First-principles data

trivalent Si center back-bonded to two Si atoms and one O atom near the interface of Si(001)/SiO$_{2}$/HfO$_{2}$, 0.5 Å into the Si from interface 4, the lower (001) face of Si against SiO2, total charge 0, reaction: Si-H + NH3 → Si-NH2 + H2 / r²SCAN + harmonic transition-state theory (remark: one path at one site in one model; the products have a lower arrangement; only H's modes are counted; no tunnelling; not checked against measurements) / kinetic isotope effect on the reverse rate, hydrogen over deuterium (at 125 °C): 2.4 / kinetic isotope effect on the reverse rate, hydrogen over deuterium (at 400 °C): 2.2